[r2SCAN] karrooite (MgTi2O5) (Cmcm), neutral Mg vacancy, Mg-rich: defect formation energy = 8.71 eV
[r2SCAN+rVV10] MgCd3Se4 (P-43m), neutral cadmium vacancy, Cd-rich: defect formation energy = 4.01 eV
[r2SCAN] Sr3Ga3Ge2SbO14 (P321), neutral antimony vacancy, Sb-rich: defect formation energy = 11.32 eV
[r2SCAN] Ba3WN4 (Pbca), neutral W vacancy, W-rich: defect formation energy = 6.83 eV
[r2SCAN] La4Cu6MnS10 (P-1), neutral Cu vacancy, site 2i at 0.28 0.7 0.15, Cu-rich: defect formation energy = 0.29 eV
[r2SCAN] Bi2O2Te (bismuth oxytelluride) (I4/mmm), neutral oxygen vacancy, O-rich: defect formation energy = 3.38 eV
[r2SCAN+U] Ni2SiO4 (Pnma), neutral Si vacancy, Si-rich: defect formation energy = 12.22 eV
[r2SCAN] Tb4N2Se3 (C2/m), neutral nitrogen vacancy, N-rich: defect formation energy = 3.68 eV